| Compound | Symmetry | Case | Theory | Remark | Result |
|---|---|---|---|---|---|
| AsClCuIn | I2_12_12_1 | +2% biaxial strain in the (100) plane, other dimensions held | PET-OMat-S (machine-learned potential) | - | energy relative to the unstrained structure 4.426 meV atom⁻¹; mean in-plane stress (negative in compression) 1.299 GPa |
| HfN3TaTi | P-3m1 | +0.75% biaxial strain in the (0001) plane | CHGNet 0.3.0 (machine-learned potential) | - | energy relative to the unstrained structure 0.636 meV atom⁻¹; mean in-plane stress (negative in compression) 1.321 GPa |
| BaO6SrTiZr | Pmm2 | +1.5% uniaxial strain along [001] | rigid-ion Morse (force field) | doubtful | energy relative to the unstrained structure 2.426 meV atom⁻¹; tension-positive uniaxial stress 3.740 GPa |
| PbSn4Te5 | I4/mmm | +1% biaxial strain in the (100) plane | DFT-r2SCAN | - | energy relative to the unstrained structure 1.750 meV atom⁻¹; mean in-plane stress (negative in compression) 0.850 GPa |
| AlPO4 (aluminum phosphate) | I-4 | -1% biaxial strain in the (001) plane | PET-MAD-S 1.6 (machine-learned potential) | - | energy relative to the unstrained structure 0.410 meV atom⁻¹; mean in-plane stress (negative in compression) -0.388 GPa |
| ScAlO3 | R32 | -2.4% uniaxial strain along [0001] | PET-OMat-S (machine-learned potential) | - | energy relative to the unstrained structure 4.283 meV atom⁻¹; tension-positive uniaxial stress -5.920 GPa |
| ordered Hf0.75Zr0.25O2 | Amm2 | +1.8% shear strain between [010] and [100] | DFT-PBE | - | energy relative to the unstrained structure 1.936 meV atom⁻¹; σ_shear 2.997 GPa |
| Au3K3Sb2 | R-3m | -0.75% uniaxial strain along [0001] | PET-OMat-S (machine-learned potential) | - | energy relative to the unstrained structure 0.165 meV atom⁻¹; tension-positive uniaxial stress -0.221 GPa |
| Mg7PbSe6Te2 | Amm2 | +2.4% uniaxial strain along [001] | PET-MAD-S 1.6 (machine-learned potential) | - | energy relative to the unstrained structure 1.360 meV atom⁻¹; tension-positive uniaxial stress 0.624 GPa |
| AlGaIn2O6 | R3 | -2.25% uniaxial strain along [1-100] | DFT-PBEsol | - | energy relative to the unstrained structure 4.642 meV atom⁻¹; tension-positive uniaxial stress -6.050 GPa |
| Cd2S2SeZn | I-4m2 | -0.5% biaxial strain in the (001) plane | PET-OMat-S (machine-learned potential) | - | energy relative to the unstrained structure 0.225 meV atom⁻¹; mean in-plane stress (negative in compression) -0.287 GPa |
| monoclinic zirconia | - | -1.5% biaxial strain in the (010) plane, other dimensions held | DFT-PBE | - | energy relative to the unstrained structure 6.802 meV atom⁻¹; mean in-plane stress (negative in compression) -5.472 GPa |
| C2TaW | Pmm2 | -1% biaxial strain in the (001) plane | PET-OMAD-S (machine-learned potential) | - | energy relative to the unstrained structure 4.612 meV atom⁻¹; mean in-plane stress (negative in compression) -6.902 GPa |
| CsTlCl3 (cesium thallium trichloride) | Fm-3m | +2% uniaxial strain along [111] | PET-OMAD-S (machine-learned potential) | - | energy relative to the unstrained structure 0.126 meV atom⁻¹; tension-positive uniaxial stress 0.042 GPa |
| Pt2Mo-type Ni2V | - | +1.5% biaxial strain in the (010) plane, other dimensions held | MEAM (force field) | doubtful: it relaxed to a cell whose proportions differ from the given one's by over 8% | energy relative to the unstrained structure 8.721 meV atom⁻¹; mean in-plane stress (negative in compression) 7.362 GPa |
| cubic potassium niobate | - | +2% biaxial strain in the (001) plane, other dimensions held | CHGNet 0.3.0 (machine-learned potential) | - | energy relative to the unstrained structure 13.62 meV atom⁻¹; mean in-plane stress (negative in compression) 7.861 GPa |